Calculated properties

According to DFT-r2SCAN, an O atom (bonded to 1 Ga and 2 Zn; 3.92 Å from the defect) at interstitial H (charge -1; as H on metal; nearest metals Zn at 1.7 Å, In at 1.8 Å, Zn at 2.9 Å, In at 3.2 Å and Ga at 3.3 Å) in low-density amorphous InGaZnO4 (4.75 g/cm³) (remark: not checked against measurements; a learned potential made the glass; usually not the lowest form at this charge; without the cell's charged background, about 0.2 eV higher per unit of positive charge; with the core hole its sign may differ) has an initial-state chemical shift of the O 1s binding energy from its mean in the defect-free film of -0.19 eV and an initial-state O 1s core-level binding energy shift relative to the same atom in the defect-free structure of 0.04 eV.
At the DFT-r2SCAN level, an O atom (bonded to 2 In, 1 Ga and 1 Zn; 3.60 Å from the defect) at an O vacancy (charge +2; the missing O was bonded to 2 In, 1 Ga and 1 Zn; nearest metals Zn at 2.2 Å, Ga at 2.4 Å, In at 2.4 Å, In at 2.6 Å and Zn at 3.5 Å) in a-In–Ga–Zn–O with cation ratio In:Ga:Zn = 2:1:1 (remark: not checked against measurements; a learned potential made the glass; without the cell's charged background, about 0.2 eV higher per unit of positive charge; with the core hole its sign may differ) shows an initial-state chemical shift of the O 1s binding energy from its mean in the defect-free film of 0.00 eV and an initial-state O 1s core-level binding energy shift relative to the same atom in the defect-free structure of 0.00 eV.